Calculated properties

LaFe2Si2 [I4/mmm], (101) face | PET-MAD | MLIP molecular adsorption energy of N2 (MLIP-relaxed structures) -1.96 eV | MLIP energy of adjacent coadsorbed N2 fragments (MLIP-relaxed structures) -2.44 eV
NbRuAs [Pnma], (210) face | PET-MAD | MLIP molecular adsorption energy of N2 (MLIP-relaxed structures) -0.72 eV